- AlMgRh₂ (P4/mmm, tetragonal): PET-OMAD-S (machine-learned potential) elastic stiffness c44 96.06 GPa, Poisson's ratio (Voigt–Reuss–Hill average) 0.262, longitudinal wave speed cL in a polycrystal 6.033 km s⁻¹, transverse elastic wave velocity in the polycrystal 3.427 km s⁻¹, Debye temperature ΘD from the average sound velocity 474.0 K
- Mo₃V (Fm3̄m, cubic), same cell size and shape as NbMo₃: HSE06 computed energy gap 0.00 eV
- AsIrSe (P2₁3, cubic): TPSS computed energy gap 1.36 eV
- CuPt-ordered InGaP2 (R3m), +3% biaxial strain in the (10-10) plane, other dimensions held: PBEsol computed energy gap 0.26 eV; vs measured: unstrained InGaP2 (CuPt-ordered, R3m): band gap = 1.8 eV (298 K, approximate, spontaneously ordered sample)
- Ca₂LiRh₃ (R3̄m, rhombohedral): r2SCAN+D3(BJ) computed energy gap 0.00 eV
- BaSr5S2Se4 (Cm): PBEsol formation energy per atom -2.11 eV/atom
- Br₄Cl₂HfIn₂ (C2/m, monoclinic): DD-r2SCANH computed energy gap 4.30 eV
- Cs5AuO2S (P4/mmm): SevenNet-l3i5 (machine-learned potential) lowest optical phonon frequency at Γ (imaginary shown as negative) -45.84 cm^-1
- Al₃Cu₂ (P3̄m1, trigonal), -1% uniaxial strain parallel to [112̄0]: PBEsol density of states within about 0.2 eV of the Fermi energy 0.248 states/eV per atom, elastic strain energy 0.577 meV per atom, σ (uniaxial, tension positive) -1.332 GPa
- Cd₂RhScZn₂ (Imm2, orthorhombic): HSE06 theoretical density 8.174 g cm⁻³, average distance from each atom to its closest neighbor 2.721 Å, unit-cell parameter a 5.132 Å, unit-cell edge length b 5.411 Å, cell length c 7.365 Å, mean separation ⟨d⟩ between zinc and its 6 closest neighbors 2.602 Å
- MgO₄Sc₂ (R3m, rhombohedral): HSE06+BSE binding energy of the lowest zero-momentum exciton 0.590 eV, n(589 nm) with excitonic effects 1.958
- CuIrRhSi (F4̄3m, cubic): r2SCAN unit-cell parameter a 5.860 Å, theoretical density 12.77 g cm⁻³, average distance from each atom to its closest neighbor 2.537 Å
- Sr2ZnMoO6 (I4/m): HSE12 computed lowest direct band-gap energy E_dir 4.332 eV
- HfInZnZr (P4mm, tetragonal), same cell size and shape as HfTiZnIn: PBEsol lowest optical phonon frequency at Γ (imaginary shown as negative) 101.4 cm^-1
- Cd₃MgO₄ (P4̄3m, cubic), -1.5% uniaxial strain parallel to [110]: MACE-MPA-0+D3(BJ) (machine-learned potential) elastic strain energy 0.679 meV per atom, σ (uniaxial, tension positive) -0.962 GPa
- CaMgS₃Sr (C2/c, monoclinic): M08-HX computed energy gap 5.61 eV
- CMo₂Si₂Sr (P4/mmm, tetragonal): MACE-MPA-0 (machine-learned potential) cell volume per atom 16.8 Å^3/atom
- Al₃GaO₁₂Y₄ (P1̄, triclinic): HSE06 computed energy gap 7.43 eV
- B2 MnPd, biaxially strained by +2.4% in the (001) plane, cell otherwise fixed: r2SCAN (remark: not the ground state) lowest optical phonon frequency at Γ (imaginary shown as negative) 181.3 cm^-1
- MgAg2SiTe4 (I-4): AM05 me* 0.11 m0
- Fe3Zn (P4/mmm): MACE-MPA-0 (machine-learned potential) (remark: without LO-TO splitting) highest phonon wavenumber at q = 0 (without LO–TO splitting) 223 cm^-1
- CdSSeZn (Pmn2₁, orthorhombic): MACE-MPA-0 (machine-learned potential) cell volume per atom 25.0 Å^3/atom
- CdInPS (R3m, rhombohedral): PET-OMAD-S (machine-learned potential) elastic stiffness c44 20.79 GPa, Poisson's ratio (Voigt–Reuss–Hill average) 0.320, longitudinal wave speed cL in a polycrystal 4.414 km s⁻¹, transverse elastic wave velocity in the polycrystal 2.271 km s⁻¹, Debye temperature ΘD from the average sound velocity 258.6 K
- Al₂B₂P₃Sb (R3m, rhombohedral): PBEsol cell volume per atom 16.6 Å^3/atom